Ca₃NSb [P6₃/mmc]; GGA-PBEsol; orientationally averaged effective hole mass (harmonic average): 0.160 m_e; isotropic shear modulus μ (Hill approximation): 21.20 GPa; polycrystalline Young's modulus (Hill): 54.58 GPa; elastic stiffness constant C11: 93.09 GPa; elastic stiffness constant C12: 21.40 GPa